Computed values

| compound | system | functional | smallest bond length d(In–P) [Å] | maximum bond distance r_max(In–P) [Å] | In–O bond length to the adsorbate [Å] |
|---|---|---|---|---|---|
| bare InP(110) | surface In atom (bonded to 3 P, and to O of the adsorbate; 0.5 Å below the adsorbate-free surface's top heavy atom) beside intact adsorbed EtOH, coverage 0.68 per nm² | r²SCAN+rVV10 | 2.53 | 2.54 | 2.31 |